We ran PBEsol on r2SCAN+rVV10 geometries on a free-standing (101) film of 6 cation layers cut from tetragonal (P42/nmc) HfO2 (indexed on a 3.6 × 3.6 × 5.2 Å cell, bare, doped with 1 La for Hf and 1 F for O per 45 Å² cell, dopants in the second cation layer) (remark: not checked against measurements; the doped film is only metastable) and found that its solution energy (taking up hexagonal La2O3 and HF and giving off monoclinic HfO2 and H2O) is -1.147 eV per La and its change in vacuum-level offset upon doping (face nearer the dopants minus far face) is 0.36 eV.

We ran one-shot HSE06 on r2SCAN+rVV10 orbitals and geometries on a freestanding (001)-oriented Hf0.5Zr0.5O2 thin film 6 cation layers thick, cut from the ferroelectric orthorhombic Pca2_1 phase (polar axis c, Hf and Zr in alternate planes, 1×2 cell, with 2 × (OH⁻ added on the positive face and H⁺ added on the negative face), doped with 1 La for Hf and 1 interstitial H per 53 Å² cell, dopants in the outermost cation layer at the polarization's positive face) (remark: not checked against measurements) and found that its dissolution energy of hexagonal La2O3 together with H2O (displaced host cations form monoclinic HfO2) is -1.762 eV per La.

When a t-ZrO2 (101) slab in vacuum (P42/nmc, 6 cation layers) (orientation given for a 3.6 × 3.6 × 5.2 Å bulk cell, uncapped, lanthanum doping in the outermost cation plane, 2 La in place of Zr with 1 oxygen vacancy per 45 Å² cell) is calculated with one-shot HSE06 on r2SCAN+rVV10 orbitals and geometries (remark: not checked against measurements), the ΔE_sol(La) (hex. La2O3 in, monoclinic ZrO2 out) is -1.067 eV per La.